Calculated properties

We ran SevenNet-0 (machine-learned potential) on Li$_{2}$TaNbO$_{6}$ (space group C2) (remark: doubtful: the cell and its end members may not have kept one structure) and found that its energy of mixing from LiNbO3 and LiTaO3 in the C2/m structure is 1.081 meV/atom.